[r²SCAN+U] Cs3MnF5 in I4/mcm: mean atoms-in-molecules (AIM) charge on Cs = 0.91 e, mean atoms-in-molecules (AIM) charge on Mn = 1.55 e, mean atoms-in-molecules (AIM) charge on F = -0.85 e
[DFT-r2SCAN] CoAl6Ge2 in P-62m: mean atoms-in-molecules (AIM) charge on Co = -4.70 e, mean atoms-in-molecules (AIM) charge on Al = 1.53 e, mean atoms-in-molecules (AIM) charge on Ge = -2.24 e
[DFT-r2SCAN] Ti4V2Ga3 in C2/m: mean atoms-in-molecules (AIM) charge on Ti = 0.80 e, mean atoms-in-molecules (AIM) charge on V = 0.24 e, mean atoms-in-molecules (AIM) charge on Ga = -1.22 e
[r²SCAN+rVV10] Y6Si2BiSe3 in C2/m: mean atoms-in-molecules (AIM) charge on Y = 1.74 e, mean atoms-in-molecules (AIM) charge on Si = -2.13 e, mean atoms-in-molecules (AIM) charge on Bi = -1.68 e, mean atoms-in-molecules (AIM) charge on Se = -1.50 e
[DFT-r2SCAN] Sc2MgAu2 in P4/mbm: mean atoms-in-molecules (AIM) charge on Sc = 1.62 e, mean atoms-in-molecules (AIM) charge on Mg = 1.29 e, mean atoms-in-molecules (AIM) charge on Au = -2.26 e
[DFT-r2SCAN] MnN in P6_3/mmc: mean atoms-in-molecules (AIM) charge on Mn = 1.48 e, mean atoms-in-molecules (AIM) charge on N = -1.48 e
[DFT-r2SCAN] Ti4CoRh3 in P4/mmm: mean atoms-in-molecules (AIM) charge on Ti = 1.40 e, mean atoms-in-molecules (AIM) charge on Co = -1.25 e, mean atoms-in-molecules (AIM) charge on Rh = -1.45 e
[DFT-r2SCAN] LaIrAl in Pnma: mean atoms-in-molecules (AIM) charge on La = 1.38 e, mean atoms-in-molecules (AIM) charge on Ir = -2.78 e, mean atoms-in-molecules (AIM) charge on Al = 1.40 e
[r²SCAN+U] LiV6O13 in C2/m: mean atoms-in-molecules (AIM) charge on Li = 0.92 e, mean atoms-in-molecules (AIM) charge on V = 2.22 e, mean atoms-in-molecules (AIM) charge on O = -1.10 e
[r²SCAN+rVV10] KI4Br in P-1: mean atoms-in-molecules (AIM) charge on K = 0.84 e, mean atoms-in-molecules (AIM) charge on I = -0.10 e, mean atoms-in-molecules (AIM) charge on Br = -0.43 e
[DFT-r2SCAN] Pd2TaIn in P4/mmm: mean atoms-in-molecules (AIM) charge on Pd = -0.78 e, mean atoms-in-molecules (AIM) charge on Ta = 1.07 e, mean atoms-in-molecules (AIM) charge on In = 0.48 e
[r²SCAN+rVV10] Cs2CaI3Br in Immm: mean atoms-in-molecules (AIM) charge on Cs = 0.84 e, mean atoms-in-molecules (AIM) charge on Ca = 1.52 e, mean atoms-in-molecules (AIM) charge on I = -0.80 e, mean atoms-in-molecules (AIM) charge on Br = -0.82 e
[DFT-r2SCAN] La3Pd6Zn2 in Im-3m: mean atoms-in-molecules (AIM) charge on La = 1.31 e, mean atoms-in-molecules (AIM) charge on Pd = -0.66 e, mean atoms-in-molecules (AIM) charge on Zn = 0.03 e
[DFT-r2SCAN] Cu3InSe4 in I-42m: mean atoms-in-molecules (AIM) charge on Cu = 0.48 e, mean atoms-in-molecules (AIM) charge on In = 1.10 e, mean atoms-in-molecules (AIM) charge on Se = -0.64 e
[DFT-r2SCAN] YRh4Ag in F-43m: mean atoms-in-molecules (AIM) charge on Y = 1.80 e, mean atoms-in-molecules (AIM) charge on Rh = -0.45 e, mean atoms-in-molecules (AIM) charge on Ag = -0.01 e
[DFT-r2SCAN] ScCoNiGa in F-43m: mean atoms-in-molecules (AIM) charge on Sc = 1.48 e, mean atoms-in-molecules (AIM) charge on Co = -0.52 e, mean atoms-in-molecules (AIM) charge on Ni = -0.78 e, mean atoms-in-molecules (AIM) charge on Ga = -0.17 e
[DFT-r2SCAN] DyNiGe3 in Cmmm: mean atoms-in-molecules (AIM) charge on Dy = 1.58 e, mean atoms-in-molecules (AIM) charge on Ni = -0.54 e, mean atoms-in-molecules (AIM) charge on Ge = -0.35 e
[DFT-r2SCAN] K8ThMo6O24 in P-1: mean atoms-in-molecules (AIM) charge on K = 0.88 e, mean atoms-in-molecules (AIM) charge on Th = 2.86 e, mean atoms-in-molecules (AIM) charge on Mo = 2.68 e, mean atoms-in-molecules (AIM) charge on O = -1.08 e
[DFT-r2SCAN] LaSc3Co in Pm-3m: mean atoms-in-molecules (AIM) charge on La = 0.49 e, mean atoms-in-molecules (AIM) charge on Sc = 1.07 e, mean atoms-in-molecules (AIM) charge on Co = -3.69 e
[DFT-r2SCAN] La3AgAl in C2/m: mean atoms-in-molecules (AIM) charge on La = 0.90 e, mean atoms-in-molecules (AIM) charge on Ag = -1.36 e, mean atoms-in-molecules (AIM) charge on Al = -1.34 e
[DFT-r2SCAN] La2CF2 in P-3m1: mean atoms-in-molecules (AIM) charge on La = 1.89 e, mean atoms-in-molecules (AIM) charge on C = -2.09 e, mean atoms-in-molecules (AIM) charge on F = -0.84 e
[r²SCAN+rVV10] C14H10Li2O6 in P2_1/c: mean atoms-in-molecules (AIM) charge on Li = 0.90 e, mean atoms-in-molecules (AIM) charge on H = 0.29 e, mean atoms-in-molecules (AIM) charge on C = 0.21 e, mean atoms-in-molecules (AIM) charge on O = -1.29 e
[DFT-r2SCAN] Mg5Ti in Pmma: mean atoms-in-molecules (AIM) charge on Mg = 0.30 e, mean atoms-in-molecules (AIM) charge on Ti = -1.48 e
[DFT-r2SCAN] SrPbMo2O8 in I-4m2: mean atoms-in-molecules (AIM) charge on Sr = 1.70 e, mean atoms-in-molecules (AIM) charge on Pb = 1.57 e, mean atoms-in-molecules (AIM) charge on Mo = 2.69 e, mean atoms-in-molecules (AIM) charge on O = -1.08 e
[DFT-r2SCAN] Ca2NiGa2 in C2/m: mean atoms-in-molecules (AIM) charge on Ca = 1.34 e, mean atoms-in-molecules (AIM) charge on Ni = -0.92 e, mean atoms-in-molecules (AIM) charge on Ga = -0.88 e
[DFT-r2SCAN] FeAl2Se3S in P1: mean atoms-in-molecules (AIM) charge on Fe = 1.01 e, mean atoms-in-molecules (AIM) charge on Al = 2.25 e, mean atoms-in-molecules (AIM) charge on Se = -1.35 e, mean atoms-in-molecules (AIM) charge on S = -1.46 e
[r²SCAN+rVV10] Rb2ReBr5F in I4mm: mean atoms-in-molecules (AIM) charge on Rb = 0.87 e, mean atoms-in-molecules (AIM) charge on Re = 1.68 e, mean atoms-in-molecules (AIM) charge on Br = -0.55 e, mean atoms-in-molecules (AIM) charge on F = -0.69 e
[DFT-r2SCAN] Co13Ni2 in P-1: mean atoms-in-molecules (AIM) charge on Co = 0.03 e, mean atoms-in-molecules (AIM) charge on Ni = -0.20 e
[r²SCAN+rVV10] C20H12O5W in P-1: mean atoms-in-molecules (AIM) charge on W = 1.64 e, mean atoms-in-molecules (AIM) charge on H = 0.07 e, mean atoms-in-molecules (AIM) charge on C = 0.18 e, mean atoms-in-molecules (AIM) charge on O = -1.20 e
[r²SCAN+rVV10] C14H22N2NiO4S4 in P-1: mean atoms-in-molecules (AIM) charge on N = -1.12 e, mean atoms-in-molecules (AIM) charge on H = 0.12 e, mean atoms-in-molecules (AIM) charge on Ni = 0.54 e, mean atoms-in-molecules (AIM) charge on C = 0.32 e, mean atoms-in-molecules (AIM) charge on O = -1.20 e, mean atoms-in-molecules (AIM) charge on S = -0.15 e
[DFT-r2SCAN] MgPd7Sb2 in I4/mmm: mean atoms-in-molecules (AIM) charge on Mg = 1.62 e, mean atoms-in-molecules (AIM) charge on Pd = -0.40 e, mean atoms-in-molecules (AIM) charge on Sb = 0.61 e
[DFT-r2SCAN] CaPd3Cu2 in P6/mmm: mean atoms-in-molecules (AIM) charge on Ca = 1.47 e, mean atoms-in-molecules (AIM) charge on Pd = -0.50 e, mean atoms-in-molecules (AIM) charge on Cu = 0.01 e